{"compound": "TiAg2Al", "space_group": "P4/mmm", "system": "(110) surface, 6.3 Å film", "method": "DFT-r2SCAN", "surface formation energy [J m-2]": 1.3}
{"compound": "Pb6SnSe4Te3", "space_group": "Cm", "system": "neutral Se-on-Pb antisite (Se_Pb) (site 4 of 6), 42-atom supercell, elemental reference states", "method": "DFT-HSE06", "remark": "doubtful: it includes the strain energy of another functional's geometry", "E_form [eV]": 2.5}
{"compound": "Ag8Al", "space_group": "I4/mmm", "system": "(001) surface, 6.1 Å film", "method": "r²SCAN+SOC", "remark": "doubtful: the k-mesh, or the interpolation on it, may be too coarse", "DOS within ~0.2 eV of EF [states/eV per atom]": 0.290}
{"compound": "Mg2Rh5NiB2", "space_group": "P4/mbm", "system": "neutral Ni vacancy, 40-atom cell", "method": "TASK", "DOS within ~0.4 eV of EF [states/eV per atom]": 0.530, "spin polarization near the Fermi level [%]": -31.99, "maximum site-projected spin moment [μB]": 1.021}